Simulation summary

With HSE06-D3(BJ)//r²SCAN+rVV10, we obtain for a neutral As atom on Si's site in hydrogen-covered silicon (111) surface (surface cell area 1.15 nm²) (remark: r2SCAN+rVV10 missed its lab check) a segregation energy from the eighth atomic layer to the top atomic layer (negative if favourable) of 0.39 eV, a segregation energy from the eighth atomic layer to the second atomic layer (negative if favourable) of 0.07 eV, a segregation energy from the eighth atomic layer to the third atomic layer (negative if favourable) of 0.05 eV, a segregation energy from the eighth atomic layer to the fourth atomic layer (negative if favourable) of 0.02 eV and a segregation energy from the eighth atomic layer to the top atomic layer, with that site's H gone to the gas as ½ H2 (negative if favourable) of -0.68 eV.